- Ba$_2$AuInTe$_5$ (No. 36): r²SCAN+rVV10 volume 35.5 Å³ per atom